First-principles data

Q: What does TASK give for IrB(100) surface (space group Cmcm) (6.0 Å thick layer)?
A: The D(E) averaged from about 0.2 eV below to about 0.2 eV above E_F is 0.355 states/eV per atom.

Q: What does PBEsol give for Al on the Fe site (site 2 of 3) in Fe₅Pt₄Ni₇ (space group Pmmm) (20% Al substitution)?
A: The D(E) averaged from about 0.4 eV below to about 0.4 eV above E_F is 0.877 states/eV per atom, the spin polarisation of the electronic states near the Fermi level is -46.49 %, the net spin magnetisation per cell is 16.84 μB and the largest on-site spin moment is 3.032 μB.

Task: estimate the PBEsol result for a neutral Ca interstitial in CaCoGa₄ (space group P2₁/m) (pure-element reservoirs, 24-atom supercell).
Answer: energy of formation 1.64 eV

Q: What does PBEsol give for a (111) film of Mn8N (about 8 Å thick) (remark: doubtful)?
A: The D(E) averaged from about 0.2 eV below to about 0.2 eV above E_F is 0.932 states/eV per atom, the spin polarisation of the electronic states near the Fermi level is -28.40 % and the largest on-site spin moment is 2.815 μB.